gas-phase reaction MoO2Br2 + SiCl(OSiH3)3 → MoO(OSi(OSiH3)3)Br2Cl, second reactant: a molecular model of a chloride; surface modeled: silica
functional: transition-state theory with Eckart tunneling on PBE0-D3(BJ)//ωB97X-D3(BJ)
remark: not checked against measurements; another of the model's groups binds in the highest saddle, which may lie too low
log₁₀ of the second-order rate constant (cm³ molecule⁻¹ s⁻¹) in the infinite-pressure limit at 100 °C: -27.7
log₁₀ of the second-order rate constant (cm³ molecule⁻¹ s⁻¹) in the infinite-pressure limit at 200 °C: -25.5
log₁₀ of the second-order rate constant (cm³ molecule⁻¹ s⁻¹) in the infinite-pressure limit at 300 °C: -24.1
log₁₀ of the second-order rate constant (cm³ molecule⁻¹ s⁻¹) in the infinite-pressure limit at 400 °C: -23.0

a free-standing (011) film of 6 cation layers cut from polar orthorhombic (Pca21) ZrO2, polar axis c, bare
functional: LDA on r2SCAN+rVV10 geometries
remark: not checked against measurements; includes the effect of the field from its faces' net charge; it may have no barrier to the lower form; only metastable
surface excess energy per unit area relative to the parent crystal, averaged over both sides: 1.914 J/m²
energy with respect to the bulk monoclinic (P21/c) phase: 793.5 meV per cation